a-InGaZnO₄, O atom (bonded to 3 In and 1 Ga; 3.11 Å from the defect) at interstitial H (charge +1; as a hydroxyl; nearest metals In at 2.4 Å, In at 2.6 Å, Ga at 2.9 Å, In at 3.0 Å and Ga at 3.1 Å)
functional: LAK on r2SCAN geometries
remark: such values missed their lab check; a learned potential made the glass
oxygen-17 quadrupolar coupling C_Q: 1.80 MHz

amorphous multicomponent oxide with In, Ga and Zn cations in a mole ratio of 1:1:4, O atom (bonded to 1 In, 1 Ga and 2 Zn at 1.84 to 2.38 Å) (the higher in coupling of 2 such), no defects, quench #2
functional: DFT (r2SCAN)
remark: such values missed their lab check; a learned potential made the glass
oxygen-17 quadrupolar coupling C_Q: 3.48 MHz
asymmetry parameter η of the electric field gradient tensor: 0.16

a-InZnO (In:Zn = 2:1), O atom (bonded to 3 In and 1 Zn; 3.08 Å from the defect) at an O vacancy (charge +2; the missing O was bonded to 3 In; nearest metals In at 2.2 Å, In at 2.4 Å, In at 2.6 Å, In at 3.2 Å and Zn at 3.3 Å)
functional: LAK on r2SCAN geometries
remark: such values missed their lab check; a learned potential made the glass; the sign means little, as η is near 1
oxygen-17 quadrupolar coupling C_Q: 2.80 MHz

a-InGaO (In:Ga = 2:1), O atom (of a hydroxyl; neighbours Ga at 1.98 Å (which has 5 O), Ga at 2.10 Å (5 O), In at 2.14 Å (6 O); H at 1.005 Å; 1.01 Å from the defect) at interstitial H (charge +1; as a hydroxyl; nearest metals Ga at 2.5 Å, Ga at 2.6 Å, In at 2.7 Å, In at 2.8 Å and In at 2.9 Å)
functional: LAK on r2SCAN geometries
remark: such values missed their lab check; a learned potential made the glass
oxygen-17 quadrupolar coupling C_Q: -4.56 MHz
asymmetry parameter η of the electric field gradient tensor: 0.30

amorphous multicomponent oxide with In, Ga and Zn cations in a mole ratio of 3:1:1, O atom (bonded to 1 In and 3 Zn; 3.84 Å from the defect) at interstitial H (charge -1; as a hydroxyl; nearest metals Zn at 2.3 Å, Zn at 2.5 Å, In at 2.5 Å, In at 2.8 Å and Ga at 3.0 Å)
functional: HSE06 on r2SCAN geometries
remark: such values missed their lab check; a learned potential made the glass; metals trap two of the electrons, and in HSE06 such forms are almost never as stable as charge +1; includes a lasting rearrangement of the glass
oxygen-17 quadrupolar coupling C_Q: 3.36 MHz

a-InGaO (In:Ga = 1:1), O atom (bonded to 3 In and 1 Ga; 3.03 Å from the defect) at interstitial H (charge -1; as H on metal; nearest metals In at 1.9 Å, In at 2.3 Å, In at 2.7 Å, In at 3.2 Å and Ga at 3.4 Å)
functional: LAK on r2SCAN geometries
remark: such values missed their lab check; a learned potential made the glass; usually not the lowest form at this charge
oxygen-17 quadrupolar coupling C_Q: 2.00 MHz

a-Ga₂O₃, O atom (bonded to 3 Ga; 1.92 Å from the defect) at an O vacancy (charge +2; the missing O was bonded to 4 Ga; nearest metals Ga at 2.1 Å, Ga at 2.2 Å, Ga at 2.3 Å, Ga at 2.4 Å and Ga at 3.3 Å)
functional: LAK on r2SCAN geometries
remark: such values missed their lab check; a learned potential made the glass
oxygen-17 quadrupolar coupling C_Q: 3.70 MHz

amorphous In-Ga oxide (In:Ga = 1:5), O atom (bonded to 2 In and 1 Ga; 3.49 Å from the defect) at interstitial H (charge -1; as H on metal; nearest metals Ga at 1.5 Å, Ga at 2.8 Å, Ga at 3.1 Å, Ga at 3.3 Å and In at 3.4 Å)
functional: DFT (r2SCAN)
remark: such values missed their lab check; a learned potential made the glass; usually not the lowest form at this charge
oxygen-17 quadrupolar coupling C_Q: 3.33 MHz
asymmetry parameter η of the electric field gradient tensor: 0.73

amorphous multicomponent oxide with In, Ga and Zn cations in a mole ratio of 5:1:3, O atom (bonded to 3 In and 1 Zn; 3.03 Å from the defect) at an O vacancy holding one H (charge +1; as H on metal; the missing O was bonded to 2 In and 1 Zn; nearest metals In at 2.1 Å, In at 2.1 Å, Zn at 2.2 Å, In at 3.2 Å and Zn at 3.2 Å)
functional: LAK on r2SCAN geometries
remark: such values missed their lab check; a learned potential made the glass
oxygen-17 quadrupolar coupling C_Q: -1.52 MHz

amorphous multicomponent oxide with In, Ga and Zn cations in a mole ratio of 2:2:1, O atom (bonded to 1 In, 2 Ga and 1 Zn at 1.88 to 2.30 Å), no defects, quench #6
functional: HSE06 on r2SCAN geometries
remark: such values missed their lab check; a learned potential made the glass
oxygen-17 quadrupolar coupling C_Q: 4.77 MHz

amorphous multicomponent oxide with In, Ga and Zn cations in a mole ratio of 2:1:1, O atom (bonded to 4 In; 2.63 Å from the defect) at an O vacancy (charge 0; the missing O was bonded to 3 In; nearest metals In at 1.7 Å, In at 1.9 Å, In at 2.3 Å, In at 3.1 Å and Ga at 3.3 Å)
functional: HSE06 on r2SCAN geometries
remark: such values missed their lab check; a learned potential made the glass
oxygen-17 quadrupolar coupling C_Q: 3.26 MHz

amorphous In-Ga-Zn oxide (In:Ga:Zn = 1:3:2), O atom (bonded to 2 Ga and 1 Zn; 3.66 Å from the defect) at an O vacancy (charge +2; the missing O was bonded to 1 Ga and 2 Zn; nearest metals Zn at 2.4 Å, Zn at 2.6 Å, Ga at 2.8 Å, Ga at 3.4 Å and Ga at 3.4 Å)
functional: LAK on r2SCAN geometries
remark: such values missed their lab check; a learned potential made the glass
oxygen-17 quadrupolar coupling C_Q: 5.47 MHz

amorphous multicomponent oxide with In, Ga and Zn cations in a mole ratio of 4:2:3, O atom (bonded to 2 In and 1 Zn; 2.79 Å from the defect) at an O vacancy (charge +2; the missing O was bonded to 2 In and 2 Zn; nearest metals Zn at 2.3 Å, In at 2.5 Å, Zn at 2.6 Å, In at 3.1 Å and In at 3.3 Å)
functional: DFT (r2SCAN)
remark: such values missed their lab check; a learned potential made the glass
oxygen-17 quadrupolar coupling C_Q: 6.12 MHz
asymmetry parameter η of the electric field gradient tensor: 0.19

amorphous In-Ga-Zn oxide (In:Ga:Zn = 10:1:1), O atom (bonded to 3 In and 1 Zn; 2.84 Å from the defect) at interstitial H (charge -1; as a hydroxyl; nearest metals In at 2.6 Å, Ga at 2.7 Å, In at 2.7 Å, In at 3.1 Å and Zn at 3.2 Å)
functional: DFT (r2SCAN)
remark: such values missed their lab check; a learned potential made the glass; metals trap two of the electrons, and in HSE06 such forms are almost never as stable as charge +1; includes a lasting rearrangement of the glass
oxygen-17 quadrupolar coupling C_Q: -2.16 MHz
asymmetry parameter η of the electric field gradient tensor: 0.72

amorphous In2O3, O atom (bonded to 4 In; 2.73 Å from the defect) at interstitial H (charge +1; as a hydroxyl; nearest metals In at 2.5 Å, In at 2.5 Å, In at 2.7 Å, In at 2.8 Å and In at 2.9 Å)
functional: DFT (r2SCAN)
remark: such values missed their lab check; a learned potential made the glass
oxygen-17 quadrupolar coupling C_Q: -2.92 MHz
asymmetry parameter η of the electric field gradient tensor: 0.54

amorphous multicomponent oxide with In, Ga and Zn cations in a mole ratio of 2:1:2, O atom (bonded to 1 In and 2 Zn at 1.90 to 2.06 Å), no defects, quench #4
functional: r2SCAN with semicore states
remark: such values missed their lab check; a learned potential made the glass
oxygen-17 quadrupolar coupling C_Q: 3.91 MHz